Q: What does r²SCAN+rVV10 give for cubic NaCuTe (P2_13)?
A: The density is 4.58 g/cm³ and the cohesive energy is 3.06 eV/atom.